r2SCAN run on Cu2ScGaO4 (P-3m1) finished: calculated minimum vertical band gap = 2.057 eV